bare TiN(100), reaction [CHO2]* + Ru(EtCp)2 → EtCp* + [CHO2]Ru(EtCp)* (Ru(EtCp)2 = bis(ethylcyclopentadienyl)ruthenium) at a full inhibitor layer of HCOOH (bound by HCOOH → CHO2* + ½ H2; 5.6 per nm²), 1.78 nm² cell, gas at 10 Pa / transition-state theory on optB88-vdW//r2SCAN+rVV10 (remark: not checked against measurements; from a constrained structure, not a true saddle; with estimated vibrations) / Arrhenius activation energy at 250 °C, relative to the adsorbed state 3.73 eV / log10(k/s⁻¹) from the adsorbed state at 250 °C -22.4 / log10 of the reaction probability per impingement at T = 250 °C -32.1
sapphire (Al₂O₃), Cu replacing Al (Cu_Al), charge +1, spin 1/2, about C1 symmetry, nucleus: Cu with 6 O at 1.86 to 1.99 Å, part of the defect and with the most spin / PBEsol on HSE06 geometries (remark: transition-metal guests' couplings missed their lab check; the orbital term is left out, and may be large) / anisotropic part (A∥ − A_iso)/2 of the ⁶³Cu hyperfine interaction -142 MHz
Mo(CO)₆ on Si(111) whose top Si atoms each carry one H, coverage 0.87 × 10¹⁴ cm⁻², molecular state / r2SCAN+rVV10 / d_min(O_ads···H_surf), nonbonded 2.77 Å
low-density a-InGaZnO₄ (ρ = 5.53 g/cm³), In atom (bonded to 5 O; to 6 O without the defect; 2.73 Å from the defect) at an O vacancy holding one H (charge +1; as H on metal; the missing O was bonded to 2 In and 1 Ga; nearest metals Ga at 2.0 Å, In at 2.1 Å, In at 2.7 Å, Ga at 3.0 Å and Zn at 3.3 Å) / LAK on r2SCAN geometries (remark: such values missed their lab check, which had only other elements; a learned potential made the glass) / ¹¹⁵In C_Q 229 MHz
gaseous SnBr3I⁻, doublet, anion of: tribromoiodotin / ωB97X-D3(BJ) / Hirshfeld charge on Sn 0.26 e / lowest Hirshfeld (stockholder) charge at any one bromine centre -0.34 e / most positive Hirshfeld charge on a single Br atom -0.29 e / Hirshfeld charge on I -0.33 e / unpaired spin population on tin from Hirshfeld analysis 0.28 / lowest spin population on an individual bromine atom from Hirshfeld analysis 0.09
Pca2_1 HfO₂ (101) slab in vacuum (8 cation layers), polarization along c, HF adsorbed on both sides, 1 per side per 36 Å² surface cell / LDA on r2SCAN+rVV10 geometries (remark: not checked against measurements) / energy of the uncleaved crystal above the bulk monoclinic phase (space group P21/c) 48.6 meV per cation
gas-phase dissociative ionization e⁻ + BuPO3H2 → CH3CH2CH2CH2P(O)OH + OH⁺ + 2 e⁻, parent molecule: butylphosphonic acid / r2SCAN-D4//ωB97X-D3(BJ) (remark: not checked against measurements) / thermochemical threshold Eth(0 K) 17.84 eV
SiF₃N(CH₃)₂(ads) → SiF₂N(CH₃)₂(ads) + F(ads) on Si-terminated IrSi(011) (axes b < a < c) / optB88-vdW//rev-vdW-DF2 (remark: the same calculation in rev-vdW-DF2 missed its lab check; the saddle is mainly another motion than the bond's breaking) / reaction barrier measured from the adsorbed reactant 0.20 eV / TS energy vs. gas-phase reactant -0.82 eV
SF₆ on dehydrated amorphous SiO₂ with strained, exposed Si and 1.4 free OH/nm², coverage 0.69 × 10¹⁴ cm⁻², molecular state / ωB97M-V//r2SCAN+rVV10 (remark: the same calculation in r2SCAN+rVV10 missed its lab check; one small patch, and a learned potential made the glass; the surface is metastable, as it has a lower form) / adsorption energy, negative when adsorption is favourable -0.35 eV
electron-induced dipolar dissociation of gaseous Ge(OAc)₂ into Ge(OAc)⁺ and OAc⁻ / ωB97M-V//ωB97X-D3(BJ) (remark: not checked against measurements) / thermochemical threshold Eth(0 K) 7.71 eV
In₂O₃:F (Ia-3, [F] = 9.5×10²⁰ cm⁻³, 2.08% of O sites), periodically repeated neutral dopants, lattice constants fixed at the undoped r2SCAN values, no SOC / TASK on r2SCAN geometries (remark: not checked against measurements) / doped-to-undoped band velocity ratio at the Fermi surface, corrected for supercell band folding 1 / retained spectral weight (unfolded band, Fermi surface) 99 % / contribution of fluorine orbitals to the band on the Fermi surface (FS) 0.5 % / projected weight of the undoped band on the atom to be replaced, at the Fermi surface 0.9 %
water attack on the SiN_x model cluster Si(NH₂)₂F-NHSiH₃ in the aqueous phase with rupture of the Si–N bond, no further explicit waters, etchant at 1 mol/L, associative path / r2SCAN-D4/SMD//B3LYP-D4 (remark: this method missed its lab check) / Gibbs free energy of association of the separated reactants into the reactant complex at 25 °C 6.4 kJ mol⁻¹ / Gibbs free energy difference ΔG at 25 °C of transition state 1 (Si-O formation accompanied by H transfer) with respect to the sum of the isolated reactants 76.5 kJ mol⁻¹ / relative free energy ΔG of the adduct IM1 at 25 °C (separated reactants taken as zero) -35.7 kJ mol⁻¹ / Gibbs free energy of the second transition state (H transfer) relative to the separated reactants at 25 °C 67.6 kJ mol⁻¹ / Gibbs free energy of the second intermediate (adduct) relative to the separated reactants at 25 °C 27.2 kJ mol⁻¹ / Gibbs free energy of TS3 (Si-N bond cleavage) relative to the separated reactants at 25 °C 32.5 kJ mol⁻¹
polar orthorhombic (Pca21) HfO2 with Al on 6.25% of the cation sites and compensating vacancies on 1.56% of the O sites, (111) film at -2% biaxial strain, one quasi-random Hf30Al2O63 cell, single domain, axis 1 the long one and 3 along the polarization as counted from fluorite / DFT-r2SCAN (remark: not checked against measurements; the polar phase is strongly distorted) / piezoelectric tensor component e33 -1.00 C/m2 / piezoelectric tensor component e31 -1.04 C/m2 / piezoelectric tensor component e32 -1.36 C/m2 / piezoelectric tensor component e15 -0.11 C/m2 / piezoelectric tensor component e24 1.69 C/m2
gas-phase dissociative ionization e⁻ + SnMe(NMe2)2 → Sn(NMe2)2⁺ + CH3 + 2 e⁻ / PBE0-D3(BJ)//ωB97X-D3(BJ) (remark: not checked against measurements) / thermochemical threshold Eth(0 K) 7.95 eV
iridium interstitial in amorphous Zr₄₁Si₁₁N₄₈, relaxation started from the biggest holes in the network, averaged over sites / DFT-r2SCAN (remark: not checked against measurements; a learned potential made the glass) / solution energy referenced to bulk Ir -0.19 eV
an O vacancy holding one H in amorphous In-Ga-Zn oxide (In:Ga:Zn = 1:3:2), charge +1, with H bonded to Ga at 1.65 Å, Ga at 1.85 Å, and 2.70 Å from the nearest O / DFT-r2SCAN (remark: a learned potential made the glass; this method's wavenumbers just missed their lab check) / highest hydrogen mode frequency, harmonic 1572 cm⁻¹ / Bader charge of the hydrogen atom -0.46 e
unimolecular decomposition of the free InI cation to I + In⁺ / ωB97M-V//ωB97X-D3(BJ) (remark: not checked against measurements; the ion may have a lower form) / dissociation energy D_0 0.12 eV
Fd-3m Si_(1−x)As_x with x = 0.463% (2.3×10²⁰ substitutional As atoms per cm³), periodically repeated neutral dopants, lattice constants fixed at the undoped r2SCAN values, no SOC / DFT-r2SCAN (remark: not checked against measurements) / number of free electrons per dopant atom 1
gas-phase proton-transfer reaction AlH(CH₃)₂ + HI → Al(CH₃)₂I + H₂ / PW6B95-D3(BJ)//ωB97X-D3(BJ) / ΔH_rxn at 298 K -149.7 kJ mol⁻¹
adsorbate-free CoSi₂(111) cut to expose an intact Si-Co-Si sandwich layer, surface Si atom (bonded to 3 Co and 2 Si, and to N of the adsorbate; level with the adsorbate-free surface's top heavy atom; one of 2 alike) beside intact adsorbed SiH(NMe2)3, adsorbate coverage of 0.91 per nm² / r2SCAN ΔSCF on r2SCAN+rVV10 geometries (remark: its lab check passed, but had no case like this; at best metastable, as a reacted form is lower) / Si 2p3/2 core-level binding energy relative to EF (calibrated against one experimental peak) 99.39 eV / Si 2p3/2 CLS relative to the substrate component 0.00 eV / Si 2p3/2 initial-state shift vs. the substrate line 0.12 eV / final-state term of ΔEB(Si 2p3/2) relative to the substrate peak -0.12 eV
transition state for WCl₅ + Si(NH₂)₄ → W(NH₂)Cl₄ + SiCl(NH₂)₃ in the gas phase, doublet path; second reactant: a molecular model of an amino group; surface modeled: silicon nitride / ωB97X-D3(BJ) (remark: another of the model's groups binds in the highest saddle, which may lie too low) / r_W–Cl (breaking bond) 3.17 Å / MBO of the breaking W–Cl bond 0.29 / r_Si–N (breaking bond) 1.83 Å / MBO of the breaking Si–N bond 0.91 / W-N distance (forming bond) 2.17 Å / Mayer bond order (MBO) of the W–N bond being formed 0.68
cubic Sc₂O₃, Mg replacing Sc (Mg_Sc), 24d site, 6-fold O coordination, mean distance 2.12 Å / r2SCAN with HSE06 band edges (remark: this method missed its lab check) / maximum stable charge state, q_max 1 e / q_min (lowest stable charge state) -1 e
bare RuAl(110), C atom (bonded to O and Ru, and to 2 Ru and Al of the surface; one of 3 alike) of intact adsorbed tricarbonyl(1,3-cyclohexadiene)ruthenium, coverage 1.00 per nm² / PBEsol ΔSCF on r2SCAN+rVV10 geometries (remark: not checked against measurements) / core-level C 1s binding-energy shift (relative to C bonded to O and Ru in gaseous Ru(chd)(CO)3, after adding the adsorbate-free surface's work function) -2.59 eV
solid In2(C7H10F6NO2)2(Me)4 (C7H10F6NO2 has SMILES COCCNCC([O-])(C(F)(F)F)C(F)(F)F), molecular crystal, space group P21/c, 2 formula units per primitive cell / r2SCAN-D4//rev-vdW-DF2 (remark: the same calculation in rev-vdW-DF2 missed its lab check on differences between like compounds; melting and decomposition are ignored; this method overstates metal-organics' vapor pressures, on average over tenfold) / log10 of the vapor pressure in Pa at 25 °C -3.7 / log10 of the vapor pressure in Pa at 100 °C 0.6 / log10 of the vapor pressure in Pa at 150 °C 2.6 / log10 of the vapor pressure in Pa at 200 °C 4.2 / solid–vapour equilibrium temperature at 1 Torr 410 K
the reaction TiI4(g) + 4 SiHCl3(g) + 2 H2(g) → TiSi2(s) + 2 SiCl4(g) + 4 HCl(g) + 4 HI(g) / RPBE//rev-vdW-DF2 (remark: this method missed its lab check, putting depositions too far uphill) / ΔEel for the reaction 5.87 eV / ΔrG at 200 °C, pi = 1 bar for every gas 3.98 eV / ΔrG at 300 °C, pi = 1 bar for every gas 3.62 eV / ΔrG at 400 °C, pi = 1 bar for every gas 3.27 eV
zincblende ZnO with 16.7% Sr cation substitution, zero pressure, one Zn₄₀Sr₈O₄₈ SQS / DFT-r2SCAN (remark: not checked against measurements) / a-axis length 4.692 Å
Pca2_1 ZrO₂ (111) slab in vacuum (5 cation layers), polar axis ∥ c, 1×2 cell (92 Å²), F⁻ added on the (+) face and O→F substitution on the (−) face, 1 each per cell / PBEsol on r2SCAN+rVV10 geometries (remark: not checked against measurements; includes the effect of the field from its faces' net charge) / surface excess energy per unit area, averaged over the top and bottom surfaces and referenced to the crystal and free HF and H₂O at 0 K 1.001 J/m² / ΔE vs. bulk m-phase (P21/c) and free HF and H₂O at 0 K 338.3 meV per cation / reaction energy per pair of surface charges added to the bare film, consuming HF and releasing H₂O (negative = favorable) -3.310 eV
W(110)/a-HfO₂/W(110) (+6.2 O/nm²), model's only Hf atom bonded to five O in the amorphous HfO2 in a stack / PBEsol on r2SCAN geometries (remark: atoms' shifts narrowly missed their lab check; one small model of the interface; the stack has a lower, rebuilt form; the shift's zero is unsure by a few tenths of an eV; the frozen core made Hf's shifts 21% too large in test molecules) / initial-state Hf 4f binding-energy shift (relative to the mean line 3 to 5.5 Å from the metal in the amorphous HfO2) 0.01 eV
InSb, interstitial F (Fᵢ), chemical potentials referenced to the elemental phases / DFT-HSE06 (remark: an unsure finite-size correction; a lower state may be missing; not checked against measurements) / energy of defect formation with the Fermi level at the gap centre -2.22 eV / lowest-formation-energy charge state at midgap -1 e / formation energy in the +1 charge state with the Fermi level at the valence band maximum -2.14 eV / formation energy in the -1 charge state with the Fermi level at the valence band maximum -2.04 eV
Na on Ru's site in amorphous Ru37Ta37N26, mean over sites / DFT-r2SCAN (remark: a learned potential made the glass) / QB(Na) 0.74 e / atoms-in-molecules (AIM) volume of Na 6.8 Å3 / local magnetic moment of Na 0.0 Bohr magnetons / dNN of Na 2.44 Å
substitutional I at the Al site 2.7 Å below the Al-terminated γ-TiAl(110) surface, (hkl) based on the 4-atom cell / r2SCAN+rVV10 on rescaled rev-vdW-DF2 geometries (remark: the same calculation in rev-vdW-DF2 missed its lab check on pure metals; the slab may have a lower magnetic state) / energy to replace one aluminum atom with iodine, referred to gaseous HI less half a molecule of H₂ and to solid aluminum 2.54 eV / ΔE_seg (this site minus the equivalent site at 5.5 Å depth) 0.07 eV
gas-phase dissociative electron attachment e⁻ + NEtMe2 → CH3N(CH2)CH2CH3 + H⁻, parent molecule: ethyldimethylamine / ωB97M-V//ωB97X-D3(BJ) (remark: not checked against measurements) / thermochemical threshold Eth(0 K) 3.11 eV